| crystal | space group | theory | result |
|---|---|---|---|
| AlZn$_3$Zr$_2$ | Pmm2 | r2SCAN | net spin moment 0.0 μ_B/atom |
| InMgLi | P6$_3$/mmc | r2SCAN, for the best-conducting or the mean polarisation | lowest plasmon energy for the most conductive or the average polarisation 11.41 eV |